Calculated properties

formula & case & theory & remark & Zr 3d5/2 core-level binding energy (CLBE, from the surface's pre-adsorption vacuum level, aligned to one measured peak) [eV] \\
\hline
OH-terminated m-ZrO$_{2}$($\bar{1}$11) (4.5 bridging OH nm⁻²) & Zr atom (in C6H17N2OZr; bonded to 2 N and O, and to 2 O of the surface) of the adsorbed product of the step O-Zr(NEtMe)3* + H2O → O-Zr(NEtMe)2(OH)* + HNEtMe (earlier: Zr(NEtMe)4 binds at O-H and loses NEtMe as HNEtMe), adsorbate coverage of 0.75 per nm² & HSE06 ΔSCF on r2SCAN+rVV10 geometries & its lab check passed, but had no case like this; its calibration, in a metal, may not carry over; the product may have lower forms; less sure for a transition metal in a compound & 185.60 \\
dried amorphous SiO2, with strained, exposed Si and 1.4 free OH per nm² & Zr atom (in C9H17N2Zr; bonded to 2 N and 5 C, and to O of the surface) of reacted ZrCp(NMe2)3 (split into C9H17N2Zr (on O) and C2H6N (on Si)), coverage 0.69 per nm² & HSE06 ΔSCF on r2SCAN+rVV10 geometries & its lab check passed, but had no case like this; one small patch, and a learned potential made the glass; the surface is metastable, as it has a lower form; its calibration, in a metal, may not carry over; other products may be lower; less sure for a transition metal in a compound & 185.98 \\